Compound, Symmetry, Case, Method, Remark, Result
Hf2 N1 Zn1, No. 63, -, r2SCAN, without LO-TO splitting, top zone-centre optical mode 563 1/cm
Fe2 Ge2 La1, No. 139, -, TASK, -, mean density of states in a window of roughly ±0.2 eV centred on E_F 0.657 states/eV per atom
La3 Sb4 Y1, No. 65, -, HSE06, without LO-TO splitting, top zone-centre optical mode 158 1/cm
KZC, No. 139, in the unit cell of Rb₂ZnCl₄, r2SCAN, without LO-TO splitting, top zone-centre optical mode 218 1/cm
arsenopyrite-type FeSbS, -, -, r2SCAN, without LO-TO splitting, top zone-centre optical mode 415 1/cm
ordered In₀.₇₅Ga₀.₂₅Sb, No. 115, -, HSE06, -, calculated E_g (direct) 0.270 eV
Ta4Nb3, I4/mmm, -, HSE06, -, mean density of states in a window of roughly ±0.2 eV centred on E_F 1.191 states/eV per atom
Au1 S2 Y1, No. 10, -, HSE06, -, enthalpy of formation -1.41 eV/atom